First-principles data

When MoO2Cl2 adsorbed on a full inhibitor layer of butylphosphonic acid (bound by BuPO3H2 + OH* → PC4H10O3* + H2O; 4.5 per nm²) on hydroxylated monoclinic ZrO2 (-111) surface with a bridging OH density of 4.5 nm⁻² (surface cell area 1.33 nm²) is calculated with optB88-vdW//r2SCAN+rVV10 (remark: not checked against measurements; the reference layer relaxed to a lower form), the ΔE_ads for the molecularly adsorbed state (negative = stable) is -0.66 eV.